La2Pt4AlGe3 (P-4m2); r²SCAN; absorption of a small sphere in water (400 to 700 nm) 21 μm²/μm³; absorption of a small sphere in water (700 to 1350 nm) 7.6 μm²/μm³
HfNi$_{9}$Si$_{2}$ (No. 123); r²SCAN; absorption of a small sphere in water (400 to 700 nm) 15 μm²/μm³; absorption of a small sphere in water (700 to 1350 nm) 2.7 μm²/μm³
AsMgPd$_{6}$ (No. 123); r²SCAN; absorption of a small sphere in water (400 to 700 nm) 12 μm²/μm³; absorption of a small sphere in water (700 to 1350 nm) 3.8 μm²/μm³
Al$_{3}$Pd$_{3}$Y$_{2}$Zr (No. 38); r²SCAN; absorption of a small sphere in water (400 to 700 nm) 16 μm²/μm³; absorption of a small sphere in water (700 to 1350 nm) 5.7 μm²/μm³
NbSe$_{2}$Sn (No. 187); r²SCAN; absorption of a small sphere in water (400 to 700 nm) 16 μm²/μm³; absorption of a small sphere in water (700 to 1350 nm) 6.4 μm²/μm³
HgPb$_{2}$Tl$_{2}$ (No. 139); r²SCAN; absorption of a small sphere in water (400 to 700 nm) 11 μm²/μm³; absorption of a small sphere in water (700 to 1350 nm) 3.0 μm²/μm³
Cu4Zn8In (I4/mmm); r²SCAN; absorption of a small sphere in water (400 to 700 nm) 8.4 μm²/μm³; absorption of a small sphere in water (700 to 1350 nm) 1.6 μm²/μm³
UIrSi3 (I4mm); r²SCAN; absorption of a small sphere in water (400 to 700 nm) 10 μm²/μm³; absorption of a small sphere in water (700 to 1350 nm) 4.8 μm²/μm³
Al$_{2}$AuSr (No. 63); r²SCAN; absorption of a small sphere in water (400 to 700 nm) 20 μm²/μm³; absorption of a small sphere in water (700 to 1350 nm) 5.8 μm²/μm³
Mo2Pd5Pt5 (C2/m); r²SCAN; absorption of a small sphere in water (400 to 700 nm) 7.8 μm²/μm³; absorption of a small sphere in water (700 to 1350 nm) 2.3 μm²/μm³
Ca$_{2}$InPt$_{2}$ (No. 71); r²SCAN; absorption of a small sphere in water (400 to 700 nm) 24 μm²/μm³; absorption of a small sphere in water (700 to 1350 nm) 9.2 μm²/μm³
Al$_{8}$LaPd$_{4}$ (No. 139); r²SCAN; absorption of a small sphere in water (400 to 700 nm) 16 μm²/μm³; absorption of a small sphere in water (700 to 1350 nm) 5.1 μm²/μm³